[HSE06] Ba₄P₂O [Cmce]: formation energy from the elements = -1.6 eV atom⁻¹
[r2SCAN+SOC] Cd4ZnS3Se2 [R3m]: formation energy from the elements = -0.8 eV atom⁻¹
[r2SCAN+SOC] GaZn₂PtBa [I4mm]: formation energy from the elements = -0.5 eV atom⁻¹
[LAK] MgRu2Ge2 [I4/mmm]: formation energy from the elements = -0.2 eV atom⁻¹